1. PdNb2Se6 (C2/m, no. 12), neutral point defect V_Se (site 3 of 3), 27 atoms/cell: r2SCAN meta-GGA D(E) averaged from about 0.4 eV below to about 0.4 eV above E_F 0.305 states/eV per atom
2. full-Heusler Co2FeAl, point defect Si_Al, 1-in-8 replacement: HSEsol (remark: doubtful) D(E) averaged from about 0.4 eV below to about 0.4 eV above E_F 0.244 states/eV per atom, spin polarisation near the Fermi level 9.55 %
3. SnGe11 (R3, no. 146): rVV10 D(E) averaged from about 0.4 eV below to about 0.4 eV above E_F 0.084 states/eV per atom
4. Ta4VN5 (P-6m2, no. 187), neutral vanadium-on-Ta antisite (site 2 of 2), 40 atoms/cell: r2SCAN meta-GGA D(E) averaged from about 0.4 eV below to about 0.4 eV above E_F 0.084 states/eV per atom
5. Hf8NbC6 (C2/m, no. 12): HSE03 D(E) averaged from about 0.4 eV below to about 0.4 eV above E_F 0.407 states/eV per atom
6. Hf6TiN7 (R-3m, no. 166), point defect O_N (site 2 of 4), doped with 14.3% oxygen: rSCAN D(E) averaged from about 0.4 eV below to about 0.4 eV above E_F 0.332 states/eV per atom
7. Mo3RuCo2Si3 (P3m1, no. 156), point defect Ga_Si (next to 3 Co, 3 Mo, 1 Ru and 3 Si), 1-in-12 replacement: r2SCAN meta-GGA D(E) averaged from about 0.4 eV below to about 0.4 eV above E_F 0.538 states/eV per atom
8. Ca3La2 (R-3m, no. 166), neutral point defect Ca_i, 35 atoms/cell: r2SCAN meta-GGA D(E) averaged from about 0.4 eV below to about 0.4 eV above E_F 1.278 states/eV per atom
9. Hf3Si2 (P4/mbm, no. 127), point defect Au_Hf (4-fold site), 1-in-24 replacement: vdW-DF-cx D(E) averaged from about 0.4 eV below to about 0.4 eV above E_F 0.616 states/eV per atom
10. Hf3NbMo2N6 (R3), neutral N vacancy (site 1 of 2), 48-atom cell: HSE12s D(E) averaged from about 0.4 eV below to about 0.4 eV above E_F 0.231 states/eV per atom
11. Ba2AgZn3Sb4 (C222, no. 21), point defect Al_Zn (4-fold site), 1-in-9 replacement: DFT (PBEsol) D(E) averaged from about 0.4 eV below to about 0.4 eV above E_F 0.261 states/eV per atom
12. Ti3VCo4 (P4/mmm): DFT (PBEsol) D(E) averaged from about 0.4 eV below to about 0.4 eV above E_F 1.140 states/eV per atom, spin polarisation near the Fermi level 22.44 %, largest local spin magnetic moment μ_spin 1.089 μB
13. RuZn4 (I4/m, no. 87): DFT (PBEsol) D(E) averaged from about 0.4 eV below to about 0.4 eV above E_F 0.382 states/eV per atom
14. HfPt3Se5Te3 (P3m1, no. 156), neutral point defect V_Se (site 2 of 5), 36 atoms/cell: r²SCAN+D3(BJ) D(E) averaged from about 0.4 eV below to about 0.4 eV above E_F 0.312 states/eV per atom
15. NbAuAl (I4mm), neutral Al vacancy, 27-atom cell: DFT (PBEsol) D(E) averaged from about 0.4 eV below to about 0.4 eV above E_F 0.472 states/eV per atom
16. Ba3ZnInGe2 (C2/c, no. 15): r2SCAN meta-GGA D(E) averaged from about 0.4 eV below to about 0.4 eV above E_F 0.523 states/eV per atom, mixing enthalpy with respect to Immm Ba3Zn2Ge2 and Immm Ba3In2Ge2 0.415 meV atom⁻¹